DFT results

Within DFT (LDA), MgCu₂B₂ in I4/mmm is found to have a ΔE_f of 0.1 eV/atom.
MgInSc₂Ni in Cmcm was studied in DFT-PBEsol, where its DOS near E_F (about ±0.4 eV) equals 0.600 states/eV per atom and its Γ-point frequency of the computational cell's topmost phonon branch equals 261.6 cm⁻¹.
Sc2Au4ZnGa in P4/mmm was studied in r²SCAN+rVV10, where its DOS near E_F (about ±0.2 eV) equals 0.453 states/eV per atom.
Within OFR2, ordered In₀.₅Al₀.₅S in Ima2 is found to have a reciprocal of the direction-averaged inverse hole effective mass of 0.526 m0.